{"formula": "Ti2SnN", "sg": "P63/mmc", "case": "(11-20) surface, 4.7 Å film", "xc": "r2SCAN", "density of states within about 0.2 eV of the Fermi level [states/eV per atom]": 0.723}
{"formula": "AtBa2FO", "sg": "C2/m, no. 12", "case": "lanthanum-for-barium substitution (LaBa) (5-fold site), 1 in 12", "xc": "r²SCAN+rVV10", "remark": "doubtful: the result may have an error that comes from the set-up or the analysis", "largest spin moment on one atom [μB]": 0.057}
{"formula": "Hf3Si2", "sg": "P4/mbm, no. 127", "case": "iridium-for-silicon substitution (IrSi), 1 in 12", "xc": "r²SCAN+D3(BJ)", "substitution energy [eV]": 0.93}
{"formula": "monoclinic indium digermanate", "case": "ruthenium-for-indium substitution (RuIn), 1 in 6", "xc": "BEEF-vdW", "net spin moment of the cell [μB]": 1, "largest spin moment on one atom [μB]": 0.820}
{"formula": "AlO6RuSr", "sg": "P312, no. 149", "xc": "PBEsol", "remark": "without LO-TO splitting", "highest zone-center phonon frequency [cm⁻¹]": 731}
{"formula": "ordered TaMoS0.5Se3.5", "sg": "Pm, no. 6", "xc": "mBEEF", "density of states within about 0.4 eV of the Fermi level [states/eV per atom]": 0.493}
{"formula": "MnFe2Ni", "sg": "P-6m2", "case": "(11-20) surface, 3.7 Å film", "xc": "HSE06", "calculated band gap [eV]": 0.00}
{"formula": "O8Sn7Zn", "sg": "Amm2, no. 38", "case": "neutral tin vacancy defect (VSn) (site 5 of 5), 32-atom cell", "xc": "rVV10", "calculated widest gap near the Fermi level [eV]": 1.196, "calculated gap between filled and empty levels [eV]": 0.062}
{"formula": "Al2MnO8W", "sg": "Cmmm, no. 65", "xc": "r2SCAN", "remark": "doubtful", "hole mass (harmonic mean over directions) [m_e]": 2.208}
{"formula": "In8P5As3", "sg": "P3m1", "case": "neutral In interstitial, 48-atom cell, from the pure elements", "xc": "r2SCAN", "remark": "doubtful", "formation energy [eV]": 2.67}
{"formula": "Zr4NbCN4", "sg": "R-3m", "xc": "TM", "density of states within about 0.4 eV of the Fermi level [states/eV per atom]": 0.327}
{"formula": "CuHfSi2(100) slab", "sg": "P4/nmm, no. 129", "case": "7.3 Å film", "xc": "HSE06", "calculated band gap [eV]": 0.00}
{"formula": "Co4Pt3(101) slab", "sg": "I4/mmm, no. 139", "case": "7.9 Å film", "xc": "PET-OMat-S (machine-learned potential)", "surface energy [J/m²]": 2.20}
{"formula": "BaIr", "sg": "P63/mmc", "case": "Pt substituting for Ir (site 1 of 2), 1 in 16", "xc": "HSE06", "remark": "doubtful: the cell isn't fully relaxed", "density of states within about 0.4 eV of the Fermi level [states/eV per atom]": 0.773}
{"formula": "NaCl-type uranium monoarsenide(001) slab", "case": "17.1 Å film", "xc": "PBEsol", "surface energy [J/m²]": 1.11}
{"formula": "Zr3Ag5", "sg": "P4/mmm", "xc": "EAM (force field)", "remark": "doubtful: it relaxed to a cell whose proportions differ from the given one's by over 8%", "elastic constant C11 [GPa]": 96.21, "elastic constant C12 [GPa]": 100.6, "elastic constant C13 [GPa]": 93.99, "elastic constant C33 [GPa]": 117.2, "elastic constant C44 [GPa]": 48.82}
{"formula": "C2N2NbTi3", "sg": "Pm, no. 6", "case": "neutral titanium vacancy defect (VTi) (site 2 of 4), 32-atom cell, from the pure elements", "xc": "r2SCAN", "formation energy [eV]": 4.40}
{"formula": "Cu4Si", "sg": "I4/m, no. 87", "xc": "r2SCAN", "bulk modulus [GPa]": 166}
{"formula": "Ag3Cd2CuGe2S4Se4", "sg": "C2, no. 5", "xc": "PBEsol", "remark": "doubtful: the gap is so narrow that the bands may be crossed or inverted", "calculated band gap [eV]": 0.02}
{"formula": "zinc-blende indium monophosphide(110) slab", "sg": "F-43m, no. 216", "case": "6.2 Å film", "xc": "HSE06", "calculated band gap [eV]": 1.26, "experiment": "bulk InP (sphalerite, F-43m): band gap = 1.35 eV (at Γ)"}
{"formula": "Hf2InMn(110) slab", "sg": "P4/mmm, no. 123", "case": "4.4 Å film", "xc": "PET-OMat-S (machine-learned potential)", "surface energy [J/m²]": 1.41}
{"formula": "CaCu2Ge2Y", "sg": "P-3m1, no. 164", "case": "neutral copper-on-germanium antisite defect (CuGe), 24-atom cell, from the pure elements", "xc": "vdW-DF-C09", "remark": "doubtful: it includes the strain energy of another functional's geometry", "formation energy [eV]": 1.64}
{"formula": "Mg2NiO3", "sg": "P-3m1, no. 164", "case": "neutral magnesium vacancy defect (VMg), 54-atom cell", "xc": "BEEF-vdW", "net spin moment of the cell [μB]": 16, "largest spin moment on one atom [μB]": 1.542}
{"formula": "In2S3 (diindium trisulfide)", "sg": "R-3c, no. 167", "case": "antimony-for-sulfur substitution (SbS), 1 in 24", "xc": "PET-OMat-S (machine-learned potential)", "substitution energy [eV]": 2.16}
{"formula": "Sc3Au2AlZn3", "sg": "Cm", "xc": "BLYP", "remark": "doubtful: it includes the strain energy of another functional's geometry", "formation energy [eV per atom]": -0.59}
{"formula": "GeZr2(10-10) slab", "sg": "P-62m, no. 189", "case": "12.8 Å film", "xc": "HSE06", "calculated band gap [eV]": 0.00}
{"formula": "Ni3RuTi4", "sg": "P4/mmm, no. 123", "case": "cobalt-for-nickel substitution (CoNi) (site 2 of 3), 1 in 12", "xc": "AM05", "density of states within about 0.4 eV of the Fermi level [states/eV per atom]": 1.214, "spin polarisation near the Fermi level [%]": 0.60, "net spin moment of the cell [μB]": 0.582, "largest spin moment on one atom [μB]": 0.529}
{"formula": "SnV(001) slab", "sg": "I4/mmm, no. 139", "case": "14.8 Å film", "xc": "r2SCAN", "surface energy [J/m²]": 0.64}
{"formula": "rock-salt SnSe", "sg": "Fm-3m", "case": "Hf substituting for Sn, 3.7% Hf", "xc": "r2SCAN", "largest spin moment on one atom [μB]": 0.003}
{"formula": "Cr2S4Te2Ti", "sg": "Cm, no. 8", "xc": "r²SCAN+rVV10", "remark": "doubtful: it includes the strain energy of another functional's geometry", "formation energy [eV per atom]": -0.90}
{"formula": "Cl4ORe", "sg": "I4, no. 79", "case": "nitrogen-for-oxygen substitution (NO), 1 in 5", "xc": "TASK", "net spin moment of the cell [μB]": 4, "largest spin moment on one atom [μB]": 0.876}
{"formula": "AlGa2Hf2(100) slab", "sg": "Fdd2, no. 43", "case": "7.0 Å film", "xc": "HSE03", "density of states within about 0.2 eV of the Fermi level [states/eV per atom]": 0.524}